Calculated properties

Experimentally, Ti5Si3 (P63/mcm) has a formation enthalpy of -138.5 kcal/mol (298 K). vdW-DF3-opt2 gives Mn5Si3-type Ti5Si3 an E_form of -0.77 eV per atom. HSE06 predicts that Cs2Ag2TiS4 [P4_2/mcm] has an E_form of -1.14 eV per atom. As measured, CoCO3 (R-3c) has a formation enthalpy of -170.8 kcal/mol, or -1.481 eV/atom (sphaerocobaltite, 298 K). r2SCAN+D3 gives calcite-type CoCO3 (remark: D3 may have made this false) an E_form of -1.40 eV per atom. As measured, TaSi2 (P6422) has a formation enthalpy of -28.5 kcal/mol (hexagonal, 298 K). HSE06+D3 gives C40 TaSi2 an E_form of -0.69 eV per atom.